{"formula": "gas-phase dissociative electron attachment e⁻ + MoO2(NH2)(iPr-amd) → MoO2(iPr-amd)⁻ + NH2", "case": "iPr-amd: N,N'-diisopropylacetamidinato", "xc": "ωB97M-V//ωB97X-D3(BJ)", "remark": "not checked against measurements", "thermodynamic threshold energy at 0 K [eV]": 1.50}
{"formula": "gas-phase dissociative electron attachment e⁻ + MgCp(NHtBu) → Mg(NHtBu) + Cp⁻", "xc": "PBE0-D3(BJ)//ωB97X-D3(BJ)", "remark": "not checked against measurements", "thermodynamic threshold energy at 0 K [eV]": 1.73}
{"formula": "gas-phase dissociative ionization e⁻ + AsH2(hmds) → AsH(hmds) + H⁺ + 2 e⁻", "case": "hmds: bis(trimethylsilyl)amido", "xc": "B2GP-PLYP-D3(BJ)//ωB97X-D3(BJ)", "remark": "not checked against measurements", "thermodynamic threshold energy at 0 K [eV]": 16.34}
{"formula": "gas-phase dissociative electron attachment e⁻ + YEt2(OH) → YEt(OH)⁻ + C2H5", "xc": "PBE0-D3(BJ)//ωB97X-D3(BJ)", "remark": "not checked against measurements", "thermodynamic threshold energy at 0 K [eV]": 1.81}
{"formula": "the gas-phase dissociative ionization e⁻ + TiCl3(Me-amd) → TiCl2(Me-amd)⁺ + Cl + 2 e⁻", "case": "Me-amd: N,N'-dimethylacetamidinato", "xc": "r2SCAN-D4//ωB97X-D3(BJ)", "remark": "not checked against measurements", "thermodynamic threshold energy at 0 K [eV]": 10.19}
{"formula": "gas-phase dissociative electron attachment e⁻ + Mg(OH)(OtBu) → Mg(OH) + OtBu⁻", "xc": "CCSD(T)//ωB97X-D3(BJ)", "remark": "not checked against measurements", "thermodynamic threshold energy at 0 K [eV]": 2.40}
{"formula": "the gas-phase dissociative electron attachment e⁻ + V(NHMe)4 → V(NHMe)3 + NHMe⁻", "xc": "ωB97M-V//ωB97X-D3(BJ)", "remark": "not checked against measurements", "thermodynamic threshold energy at 0 K [eV]": 2.66}
{"formula": "the gas-phase dissociative electron attachment e⁻ + TeH(NEt2) → TeH + NEt2⁻", "xc": "CCSD(T)//ωB97X-D3(BJ)", "remark": "not checked against measurements", "thermodynamic threshold energy at 0 K [eV]": 0.94}
{"formula": "gas-phase dissociative ionization e⁻ + SePhCl → SeCl⁺ + Ph + 2 e⁻", "xc": "r2SCAN-D4//ωB97X-D3(BJ)", "remark": "not checked against measurements", "thermodynamic threshold energy at 0 K [eV]": 12.15}
{"formula": "the gas-phase ion-pair formation e⁻ + YCp2(SH) → YCp(SH)⁺ + Cp⁻ + e⁻", "xc": "r2SCAN-D4//ωB97X-D3(BJ)", "remark": "not checked against measurements", "thermodynamic threshold energy at 0 K [eV]": 8.22}
{"formula": "the gas-phase ion-pair formation e⁻ + ScCl3(OMe2) → ScCl3⁻ + Me2O⁺ + e⁻", "xc": "CCSD(T)//ωB97X-D3(BJ)", "remark": "not checked against measurements", "thermodynamic threshold energy at 0 K [eV]": 9.83}
{"formula": "gas-phase dissociative electron attachment e⁻ + Si(nPr)(OMe)3 → Si(OMe)3 + nPr⁻", "xc": "CCSD(T)//ωB97X-D3(BJ)", "remark": "not checked against measurements", "thermodynamic threshold energy at 0 K [eV]": 4.06}